DFT results

Formula & Method & Remark & Result \\
\hline
surface-bound SiF3N(CH3)2 on silicon-terminated C54-TiSi2(111) & rev-vdW-DF2 & - & length of the C–N bond in the adsorbed state 1.47 angstrom; length of the N–Si bond in the adsorbed state 1.71 angstrom; length of the longest Si-F bond within the adsorbed species 1.59 angstrom \\
CH3C(CH2)N on Si-terminated TaSi2(10-12) & rev-vdW-DF2 & the surface itself rearranges & length of the C–N bond in the adsorbed state 1.39 angstrom \\
Hf(N(CH3)2) adsorbed on Si-terminated HfSi(210) (axes b < c < a) & rev-vdW-DF2 & - & length of the C–N bond in the adsorbed state 1.46 angstrom; length of the Hf–H bond in the adsorbed state 2.30 angstrom \\
Al(CH3CH(CH2)CH3)(N(CH3)2) adsorbed on Al-terminated Al3Ti(110) & rev-vdW-DF2 & - & length of the C–N bond in the adsorbed state 1.48 angstrom \\
Sc(N(CH3)2) bound to the mixed Al–Sc termination of Al3Sc(111) & rev-vdW-DF2 & - & length of the C–N bond in the adsorbed state 1.46 angstrom \\
CH2CN on Si-terminated CoSi2(111) & rev-vdW-DF2 & - & length of the C–N bond in the adsorbed state 1.26 angstrom \\